TaN (P-6m2), He migration by the interstitial mechanism, at the highest saddle for diffusion in three dimensions, He next to 2 Ta and 3 N
functional: r2SCAN meta-GGA
shortest He-Ta distance: 1.65 Å
shortest He-N distance: 1.66 Å
distance of He from the nearest ideal N site: 1.08 Å
length of He's hop: 2.94 Å